With r2SCAN+D3(BJ)-ATM, we obtain for Be2SeTe [P-4m2] a static εr of 8.0.